According to rev-vdW-DF2, Se_{As} in pyrite-type silicon diarsenide in Pa-3 (1/16 substitution) has a near-Fermi-level density of states (DOS, window half-width ≈ 0.4 eV) of 0.213 states/eV per atom.
According to r²SCAN, Ga substituting for Ti in TiO2 in Fd-3m (1 in 8) has a substitutional energy of 6.6 eV.
According to PBE+D3(BJ), SbSeI in Pnma has a formation energy from the elements of -0.5 eV atom⁻¹. Measurements on it find a formation enthalpy of -22.3 kcal/mol (vapour pressure measurement).
According to LDA, α-plumbous fluoride(001) (11.5 Å slab) (remark: doubtful: it includes the strain energy of another functional's geometry) has a γ_surf of 0.5 J m-2.
At the MACE-MPA-0 (machine-learned potential) level, Cd substituting for Al (6-fold site) in InGaAl2Sb4 in P222 (1 in 8) shows a substitutional energy of -0.1 eV.
According to r²SCAN, Hf_{i}[0] in ordered Zr0.5Hf0.5TaN in P4mm (24-atom cell, chemical potentials of the pure elements) (remark: doubtful: it includes the strain energy of another functional's geometry) has an energy of formation of 6.3 eV.
At the r²SCAN level, Vac_{N}[0] (next to 4 In and 2 Y) in YIn3N4 in Pm-3m (32-atom cell, chemical potentials of the pure elements) shows an energy of formation of 1.9 eV.
At the SevenNet-0 (machine-learned potential) level, the (10-10) surface of AgPd2AuSn2 in P-3m1 (4.0 Å film) shows a γ_surf of 0.7 J m-2.